Calculated properties

compound & system & method & remark & result \\
\hline
Mo at the Σ3(111)[1-10] coherent twin boundary in fcc Cu & substituted for Cu, areal solute concentration 3.01 atoms/nm² & LAK + Landauer transport & the same calculation in r2SCAN missed its lab check on pure metals' clean boundaries; the solute hardly binds there; the solute's site lies off the boundary plane; may not be converged & specific resistance added to the clean boundary's 0.881 fΩ m²; specific resistance 0.907 fΩ m²; mean electron reflection probability 50.3 %; Landauer conductance per area 0.5546 ×10¹⁵ S/m² \\
fluorite CoSi2 Σ11 (113)[1-10] STGB containing S substituted for Co & number of solute atoms per unit GB area = 2.13 nm⁻² & LAK + Landauer transport & the same calculation in r2SCAN missed its lab check on pure metals' clean boundaries; may not be converged & specific resistance added to the clean boundary's 0.68 fΩ m²; specific resistance 2.75 fΩ m²; mean electron reflection probability 68.6 %; Landauer conductance per area 0.2497 ×10¹⁵ S/m² \\
Co at the symmetric (20-21)[1-210] tilt GB in Ru (hcp) & substituted for Ru, areal solute concentration 1.39 atoms/nm² & r2SCAN + Landauer transport & this method missed its lab check on pure metals' clean boundaries; what a magnetic solute adds depends strongly on the functional; the functionals differ on the solute's moment; may not be converged & specific resistance added to the clean boundary's 0.024 fΩ m²; specific resistance 0.490 fΩ m²; mean electron reflection probability 42.4 %; Landauer conductance per area 0.8650 ×10¹⁵ S/m² \\
Ni segregated at the fcc Rh Σ5 (310)[001] symmetric tilt GB & substituted for Rh, areal solute concentration 4.38 atoms/nm² & LDA + Landauer transport & the same calculation in r2SCAN missed its lab check on pure metals' clean boundaries; the functionals differ widely on the added resistance; what a magnetic solute adds depends strongly on the functional; the functionals differ on the solute's moment; may not be converged; its magnetic state is unsure & specific resistance added to the clean boundary's -0.040 fΩ m²; specific resistance 0.502 fΩ m²; mean electron reflection probability 54.2 %; Landauer conductance per area 1.079 ×10¹⁵ S/m² \\
Si at the Σ9 (221)[1-10] symmetric tilt grain boundary in fcc Ir & interstitial, 2.25 solute atoms/nm² & LAK + Landauer transport & the same calculation in r2SCAN missed its lab check on pure metals' clean boundaries; may not be converged & specific resistance added to the clean boundary's 0.084 fΩ m²; specific resistance 0.758 fΩ m²; mean electron reflection probability 59.4 %; Landauer conductance per area 0.7830 ×10¹⁵ S/m² \\
C substitutionals on Si sites at the (101) TB in C54 TiSi2 & 1.24 at./nm² of solute, a < b < c & r2SCAN + Landauer transport & this method missed its lab check on pure metals' clean boundaries; may not be converged & specific resistance added to the clean boundary's 0.028 fΩ m²; specific resistance 1.01 fΩ m²; mean electron reflection probability 39.4 %; Landauer conductance per area 0.3900 ×10¹⁵ S/m² \\
bcc-Mo bicrystal, asymmetric Σ23 (5 -14 3)/(-5 -13 6), 40.5°, with O interstitial at the boundary & number 3 of 86 candidate sites, most stable first, ranked by a machine-learned force field, solute areal density 0.66 nm⁻² & PBEsol + Landauer transport & the same calculation in r2SCAN missed its lab check on pure metals' clean boundaries & specific resistance added to the clean boundary's 0.013 fΩ m²; specific resistance 0.904 fΩ m²; mean electron reflection probability (incident from the (5 -14 3) grain) 53.5 %; mean electron reflection probability (incident from the (-5 -13 6) grain) 52.9 %; Landauer conductance per area 0.5880 ×10¹⁵ S/m² \\
Σ3 (112) symmetric tilt grain boundary about the [1-10] axis in CsCl-type NiAl, with W substituting for Al & number of solute atoms per unit GB area = 4.98 nm⁻² & LAK + Landauer transport & the same calculation in r2SCAN missed its lab check on pure metals' clean boundaries; the solute changed the boundary's structure; may not be converged & specific resistance added to the clean boundary's 1.08 fΩ m²; specific resistance 1.39 fΩ m²; mean electron reflection probability 59.2 %; Landauer conductance per area 0.4260 ×10¹⁵ S/m² \\
L12 Al3Sc Σ5 (210)[001] symmetric tilt boundary with Co replacing Al & number of solute atoms per unit GB area = 2.68 nm⁻² & PBEsol + Landauer transport & the same calculation in r2SCAN missed its lab check on pure metals' clean boundaries; may not be converged & specific resistance added to the clean boundary's 1 fΩ m²; specific resistance 2.48 fΩ m²; mean electron reflection probability 58.9 %; Landauer conductance per area 0.2378 ×10¹⁵ S/m² \\
Ni impurity in a Σ7 [-111](321) symmetric tilt boundary of BCC W & substituted for W, areal solute concentration 1.06 atoms/nm² & LAK + Landauer transport & the same calculation in r2SCAN missed its lab check on pure metals' clean boundaries; may not be converged & specific resistance added to the clean boundary's 0.2 fΩ m²; specific resistance 1.58 fΩ m²; mean electron reflection probability 53.4 %; Landauer conductance per area 0.3384 ×10¹⁵ S/m² \\
P_Ni substitutional defect at the (110) twin boundary of MnP-type NiSi & number of solute atoms per unit GB area = 1.47 nm⁻² & r2SCAN + Landauer transport & this method missed its lab check on pure metals' clean boundaries; may not be converged & specific resistance added to the clean boundary's 0.49 fΩ m²; specific resistance 1.66 fΩ m²; mean electron reflection probability 50.2 %; Landauer conductance per area 0.3016 ×10¹⁵ S/m² \\
N interstitial at the (112)[1-10] symmetric tilt GB of θ-CuAl2 & number of solute atoms per unit GB area = 1.21 nm⁻² & LAK + Landauer transport & the same calculation in r2SCAN missed its lab check on pure metals' clean boundaries; may include another fault beside the boundary; a lower structure may exist; the solute hardly binds there; the solute's site lies off the boundary plane; may not be converged & specific resistance added to the clean boundary's 0.19 fΩ m²; specific resistance 0.802 fΩ m²; mean electron reflection probability 43.9 %; Landauer conductance per area 0.5468 ×10¹⁵ S/m² \\
Al-on-Ru point defect in the 52.2° asymmetric (3 -4 0)//(2 -11 10) Σ75 grain boundary of RuAl (CsCl structure) & lowest-energy configuration found, 5.99 antisites/nm² & PBEsol + Landauer transport & the same calculation in r2SCAN missed its lab check on pure metals' clean boundaries; includes any change in the boundary's own structure; a lower structure may exist; may depend on the cell's size; may not be converged & specific resistance added to the clean boundary's 1.34 fΩ m² \\